DFT results

compound  symmetry  case  method  magnetic moment [μB per atom]
YRu2GeSi  -  (100)-oriented film, about 8 Å thick, with Fe for the outermost Ru  PBEsol  0.41
RhCo  P-3m1  -  LDA  0.82